First-principles data

| Crystal | Symmetry | System | Method | Remark | E_form [eV] |
|---|---|---|---|---|---|
| Sc4SbS2 | P21/m | neutral Sb vacancy, 28-atom cell, from the pure elements | optB88-vdW | doubtful: it includes the strain energy of another functional's geometry | 3.34 |
| MgAu6Ag | P-6m2 | neutral H interstitial, 24-atom cell, from the pure elements | r2SCAN+SOC | doubtful: it includes the strain energy of another functional's geometry | 0.86 |
| trigonal SnLiRbF6 | P312, no. 149 | neutral interstitial H atom (H_i), 27-atom cell, μ_i = μ_i(pure element) | N12 | doubtful: it includes the strain energy of another functional's geometry | 1.60 |
| tetragonal IrTaSr | P4/nmm, no. 129 | neutral antisite Sr on the Ta sublattice (Sr_Ta), 24-atom cell, μ_i = μ_i(pure element) | OFR2 | doubtful: it includes the strain energy of another functional's geometry | 2.00 |
| Ba2Au2Al6Si3 | I4mm | neutral Si vacancy (site 2 of 3), 26-atom cell, from the pure elements | vdW-DF2 | doubtful: it includes the strain energy of another functional's geometry | 0.06 |
| Cd2Zn6S5Se3 | P3m1 | neutral Zn interstitial, 48-atom cell, from the pure elements | BEEF-vdW | doubtful: it includes the strain energy of another functional's geometry | 2.41 |
| KTlSe2 | I4/mcm | neutral Ne interstitial, 32-atom cell, from the pure elements | r2SCAN+D3(BJ) | - | 1.35 |
| cubic CuNi4Zr | F-43m, no. 216 | neutral antisite Cu on the Zr sublattice (Cu_Zr), 24-atom cell, μ_i = μ_i(pure element) | DFT (PBEsol) | - | 3.95 |
| tetragonal AlPt6Mg | P4/mmm, no. 123 | neutral antisite Mg on the Pt sublattice (Mg_Pt) (next to 4 Al and 8 Pt), 32-atom cell, μ_i = μ_i(pure element) | vdW-DF-cx | doubtful: it includes the strain energy of another functional's geometry | -0.86 |
| trigonal NbAlCN | P3m1, no. 156 | neutral Nb vacancy (V_Nb) (next to 4 C), 36-atom cell, μ_i = μ_i(pure element) | PET-OMat-S (machine-learned potential) | - | 5.70 |
| tetragonal AlTaY | P4/nmm, no. 129 | neutral Al vacancy (V_Al), 24-atom cell, μ_i = μ_i(pure element) | HSE06 hybrid DFT | doubtful: it includes the strain energy of another functional's geometry | 2.75 |
| tetragonal MnCd4Se4Te | I-4, no. 82 | neutral Se vacancy (V_Se), 30-atom cell, μ_i = μ_i(pure element) | SevenNet-0+D3(BJ) (machine-learned potential) | - | 2.79 |
| trigonal Pt2S2SeTe | P3m1, no. 156 | neutral Se vacancy (V_Se) (site 1 of 2), 36-atom cell, μ_i = μ_i(pure element) | PET-OMAD-S (machine-learned potential) | doubtful: it includes the strain energy of another functional's geometry | 1.89 |
| monoclinic Hg3Cd4Se3Te4 | Cm, no. 8 | neutral Cd vacancy (V_Cd) (site 3 of 4), 42-atom cell, μ_i = μ_i(pure element) | MACE-MPA-0 (machine-learned potential) | - | 2.11 |
| Nb2WAlC2 | P3m1 | neutral W vacancy (6-fold site), 48-atom cell, from the pure elements | TM | doubtful: it includes the strain energy of another functional's geometry | 2.05 |
| tetragonal ordered In0.5Ga0.5As | I-42m, no. 121 | neutral antisite As on the Ga sublattice (As_Ga) (site 1 of 2), 32-atom cell, μ_i = μ_i(pure element) | r2SCAN+D3(BJ) | - | 2.35 |
| trigonal RhBa2 | P-3m1, no. 164 | neutral interstitial C atom (C_i), 36-atom simulation cell, Ba-rich chemical potentials | PET-MAD-S 1.6 (machine-learned potential) | - | 0.91 |
| triclinic Al2Ga2In3As7 | P1, no. 1 | neutral In vacancy (V_In) (site 1 of 3), 28-atom cell, μ_i = μ_i(pure element) | r2SCAN+D4 | doubtful | 3.83 |
| PdCu5Zn6 | Cmmm | neutral C interstitial, 36-atom cell, from the pure elements | r2SCAN+D3(BJ) | - | 2.94 |
| monoclinic GaIn2Se3 | C2/m, no. 12 | neutral antisite Ga on the In sublattice (Ga_In) (next to 1 In and 3 Se), 36-atom cell, μ_i = μ_i(pure element) | r2SCAN+D3(BJ) | - | 0.05 |
| Ba2MgF6 | P-3m1 | neutral Li interstitial, 27-atom cell, from the pure elements | HSE06 hybrid DFT | doubtful: it includes the strain energy of another functional's geometry | 2.25 |
| monoclinic TiSi7C8 | Cm, no. 8 | neutral antisite C on the Si sublattice (C_Si) (site 5 of 7), 64-atom cell, μ_i = μ_i(pure element) | PET-OMat-S (machine-learned potential) | doubtful: the cell isn't fully relaxed | 3.62 |
| InGa3Se3S | - | neutral Se vacancy (next to 3 Ga) in a sheet, 48-atom cell, from the pure elements | r2SCAN+D3(BJ) | - | 3.18 |
| monoclinic GaIn5Sb6 | P2, no. 3 | neutral Sb vacancy (V_Sb) (next to 1 Ga and 3 In), 24-atom cell, μ_i = μ_i(pure element) | HSE06 hybrid DFT | doubtful: it includes the strain energy of another functional's geometry | 2.69 |
| Tl2HgSiSe4 | I-42m | neutral Si vacancy, 32-atom cell, from the pure elements | r2SCAN meta-GGA | - | 3.59 |
| VW7 | P4/mmm | neutral W vacancy (site 2 of 4), 32-atom cell, V-rich | optB88-vdW | doubtful: it includes the strain energy of another functional's geometry | 3.70 |
| monoclinic Fe4La3CaO12 | Pm, no. 6 | neutral O vacancy (V_O) (site 1 of 8), 40-atom cell, μ_i = μ_i(pure element) | r2SCAN meta-GGA | - | 3.53 |
| rhombohedral BiMoF6 | R-3, no. 148 | neutral antisite Bi on the Mo sublattice (Bi_Mo), 32-atom cell, μ_i = μ_i(pure element) | HSE06 hybrid DFT | doubtful: it includes the strain energy of another functional's geometry | 0.80 |
| orthorhombic ZrSSe | Pmn21, no. 31 | neutral S vacancy (V_S) (site 2 of 2), 24-atom cell, μ_i = μ_i(pure element) | r2SCAN+D3(BJ) | - | 4.19 |
| hexagonal Sr2Ba3Sb3 | P63/mcm, no. 193 | neutral antisite Ba on the Sr sublattice (Ba_Sr), 32-atom cell, μ_i = μ_i(pure element) | r2SCAN meta-GGA | - | -0.10 |
| orthorhombic Ga4N3As | Pmn21, no. 31 | neutral Ga vacancy (V_Ga) (site 1 of 4), 32-atom cell, μ_i = μ_i(pure element) | DFT (PBEsol) | - | 4.27 |
| Ca2MgGa3Al4 | P-4m2 | neutral Mg-on-Ca antisite, 30-atom cell, from the pure elements | optB86b-vdW | doubtful: it includes the strain energy of another functional's geometry | 1.80 |